DFT results

r2SCAN run on W3Sn [Pm-3n, cubic] finished: ΔHf = 0.4 eV/atom
BLYP run on YInGaAlP4 [Pm, monoclinic] (remark: doubtful: it includes the strain energy of another functional's geometry) finished: ΔHf = -0.6 eV/atom
r2SCAN run on ZnAl2GeN4 [Pm, monoclinic] finished: ΔHf = -0.9 eV/atom
PBEsol run on chalcopyrite CdGeP2 [I-42d, tetragonal] finished: ΔHf = -0.1 eV/atom; vs lab value: formation enthalpy -97.2 kJ/mol
HSE06 run on LaPdAl [P-6m2] finished: ΔHf = -0.8 eV/atom
MS-B86bl run on TaRu3In2 [P4/mmm, tetragonal] finished: ΔHf = -0.2 eV/atom
HSE06 run on Nb2P3 [P-6m2] (remark: doubtful: it includes the strain energy of another functional's geometry) finished: ΔHf = -0.8 eV/atom
LDA run on RuAgGaAl [F-43m, cubic] finished: ΔHf = -0.2 eV/atom